HSE06+D3(BJ) gives Va$_{S}^{0}$ (site 2 of 2) in TaS$_2$H in R3m (28 atoms per supercell) a computed largest energy gap near the Fermi level of 1.128 eV and a computed electronic gap between occupied and empty levels of 1.128 eV. HSE06@PBE predicts that a neutral Zn interstitial in wurtzite ZnS in P63mc (36-atom cell) has a computed largest energy gap near the Fermi level of 1.829 eV and a computed electronic gap between occupied and empty levels of 1.575 eV. Experiment gives undoped ZnS (2H, P63mc) a band gap of 3.91 eV (2 K, gap at Gamma).